crystal  symmetry  method  result
trigonal CaY$_{3}$Pt$_{8}$  P3m1  r2SCAN  field gradient Vzz (Ca) -0.10 ×10²¹ V/m²; field gradient's asymmetry (Ca) 0.00; quadrupole coupling size (Ca) 0.100 MHz; highest NQR line (Ca) 0.021 MHz
tetragonal Sc$_{2}$V$_{2}$Ge$_{2}$C  I4/mmm  r2SCAN  field gradient Vzz (C) 1.39 ×10²¹ V/m²; field gradient's asymmetry (C) 0.22
monoclinic NaPbInCl$_{4}$  P2$_{1}$/m  r2SCAN+rVV10  field gradient Vzz (Na) -0.92 ×10²¹ V/m²; field gradient's asymmetry (Na) 0.31; quadrupole coupling size (Na) 2.32 MHz; highest NQR line (Na) 1.18 MHz; field gradient Vzz (Pb) -7.76 ×10²¹ V/m²; field gradient's asymmetry (Pb) 0.83
rhombohedral ScHf$_{2}$Rh$_{4}$Zn  R$\bar{3}$m  r2SCAN  field gradient Vzz (Sc) -0.02 ×10²¹ V/m²; field gradient Vzz (Hf) 1.75 ×10²¹ V/m²; field gradient's asymmetry (Hf) 0.00; quadrupole coupling size (Hf) 142 MHz; highest NQR line (Hf) 30.5 MHz; field gradient Vzz (Zn) 0.04 ×10²¹ V/m²
tetragonal MgHfSb  P4/nmm  r2SCAN  field gradient Vzz (Mg) -1.67 ×10²¹ V/m²; field gradient's asymmetry (Mg) 0.00; quadrupole coupling size (Mg) 8.03 MHz; highest NQR line (Mg) 2.41 MHz; field gradient Vzz (Hf) 10.6 ×10²¹ V/m²; field gradient's asymmetry (Hf) 0.00
tetragonal Ni$_{2}$RuZnC  P4/mmm  r2SCAN  field gradient Vzz (C) -0.70 ×10²¹ V/m²; field gradient's asymmetry (C) 0.00
monoclinic Sr$_{2}$NiPoO$_{6}$  C2/m  r2SCAN+U  field gradient Vzz (Sr) -4.19 ×10²¹ V/m²; field gradient's asymmetry (Sr) 0.51; quadrupole coupling size (Sr) 30.9 MHz; highest NQR line (Sr) 5.04 MHz; field gradient Vzz (Ni) 0.159 ×10²¹ V/m²; field gradient's asymmetry (Ni) 0.57
rhombohedral Hg$_{2}$NiPoO$_{6}$  R$\bar{3}$  r2SCAN+U  field gradient Vzz (O) 11.1 ×10²¹ V/m²; field gradient's asymmetry (O) 0.89; quadrupole coupling size (O) 6.85 MHz; highest NQR line (O) 1.85 MHz
orthorhombic LiCrZrS$_{4}$  Imma  r2SCAN  field gradient Vzz (Li) -0.059 ×10²¹ V/m²; field gradient's asymmetry (Li) 0.54; quadrupole coupling size (Li) 0.057 MHz; highest NQR line (Li) 0.030 MHz; field gradient Vzz (Cr) -1.24 ×10²¹ V/m²; field gradient's asymmetry (Cr) 0.75
trigonal ScMgCu$_{2}$Ga$_{2}$  P$\bar{3}$m1  r2SCAN  field gradient Vzz (Ga) 13.2 ×10²¹ V/m²; field gradient's asymmetry (Ga) 0.00; quadrupole coupling size (Ga) 54.4 MHz; highest NQR line (Ga) 27.2 MHz
La6FeBr10  P41  r2SCAN+rVV10  field gradient Vzz (Fe) 17.3 ×10²¹ V/m²; field gradient's asymmetry (Fe) 0.08
monoclinic LiPaTa$_{2}$O$_{8}$  C2/m  r2SCAN  field gradient Vzz (Li) -0.102 ×10²¹ V/m²; field gradient's asymmetry (Li) 0.32; quadrupole coupling size (Li) 0.098 MHz; highest NQR line (Li) 0.050 MHz; field gradient Vzz (Pa) -24.1 ×10²¹ V/m²; field gradient's asymmetry (Pa) 0.73
tetragonal Hf$_{4}$TiN$_{4}$  I4/m  r2SCAN  field gradient Vzz (Hf) -6.15 ×10²¹ V/m²; field gradient's asymmetry (Hf) 0.64; quadrupole coupling size (Hf) 501 MHz; highest NQR line (Hf) 103 MHz; field gradient Vzz (Ti) 0.47 ×10²¹ V/m²; field gradient's asymmetry (Ti) 0.00
tetragonal Ca$_{2}$MgPd$_{4}$Si$_{3}$  P$\bar{4}$m2  r2SCAN  field gradient Vzz (Ca) 1.11 ×10²¹ V/m²; field gradient's asymmetry (Ca) 0.03; quadrupole coupling size (Ca) 1.10 MHz; highest NQR line (Ca) 0.235 MHz; field gradient Vzz (Mg) 0.70 ×10²¹ V/m²; field gradient's asymmetry (Mg) 0.00
cristobalite-He II (HeSiO$_{2}$)  -  r2SCAN  field gradient Vzz (He) 0.007 ×10²¹ V/m²; field gradient's asymmetry (He) 0.00; field gradient Vzz (Si) -0.029 ×10²¹ V/m²; field gradient's asymmetry (Si) 0.00
ScRh2Ge  P4/mmm  r2SCAN  field gradient Vzz (Sc) -1.25 ×10²¹ V/m²; field gradient's asymmetry (Sc) 0.00; quadrupole coupling size (Sc) 6.63 MHz; highest NQR line (Sc) 1.42 MHz; field gradient Vzz (Rh) -2.96 ×10²¹ V/m²; field gradient's asymmetry (Rh) 0.53
rhombohedral BaCa$_{2}$Cu$_{2}$Ge$_{2}$  R$\bar{3}$m  r2SCAN  field gradient Vzz (Ge) 2.30 ×10²¹ V/m²; field gradient's asymmetry (Ge) 0.00; quadrupole coupling size (Ge) 10.9 MHz; highest NQR line (Ge) 1.82 MHz
orthorhombic SbOF$_{3}$  Cmcm  r2SCAN+rVV10  field gradient Vzz (Sb) -10.8 ×10²¹ V/m²; field gradient's asymmetry (Sb) 0.74; quadrupole coupling size (Sb) 142 MHz; highest NQR line (Sb) 39.1 MHz; field gradient Vzz (O) 17.4 ×10²¹ V/m²; field gradient's asymmetry (O) 0.02
monoclinic PtSiBi  C2/m  r2SCAN  field gradient Vzz (Si) -0.88 ×10²¹ V/m²; field gradient's asymmetry (Si) 0.99; field gradient Vzz (Bi) 26.3 ×10²¹ V/m²; field gradient's asymmetry (Bi) 0.30; quadrupole coupling size (Bi) 269 MHz; highest NQR line (Bi) 44.5 MHz
monoclinic Pb$_{4}$FeSb$_{6}$S$_{14}$  P2$_{1}$/c  r2SCAN  field gradient Vzz (Fe) 9.43 ×10²¹ V/m²; field gradient's asymmetry (Fe) 0.20
ZrNi4In  F-43m  r2SCAN  field gradient Vzz (Zr) 0.00 ×10²¹ V/m²; field gradient Vzz (Ni) -4.59 ×10²¹ V/m²; field gradient's asymmetry (Ni) 0.00; quadrupole coupling size (Ni) 18.0 MHz; highest NQR line (Ni) 8.98 MHz; field gradient Vzz (In) 0.00 ×10²¹ V/m²
orthorhombic YSc$_{2}$Cu$_{2}$  Cmcm  r2SCAN  field gradient Vzz (Y) 3.70 ×10²¹ V/m²; field gradient's asymmetry (Y) 0.46
trigonal Rb$_{3}$Na$_{2}$HgF$_{9}$  P$\bar{3}$m1  r2SCAN  field gradient Vzz (Na) 0.20 ×10²¹ V/m²; field gradient's asymmetry (Na) 0.00; quadrupole coupling size (Na) 0.495 MHz; highest NQR line (Na) 0.247 MHz
rhombohedral V$_{3}$Ru$_{4}$Ge  R$\bar{3}$m  r2SCAN  field gradient Vzz (Ge) -0.13 ×10²¹ V/m²; field gradient's asymmetry (Ge) 0.00; quadrupole coupling size (Ge) 0.623 MHz; highest NQR line (Ge) 0.104 MHz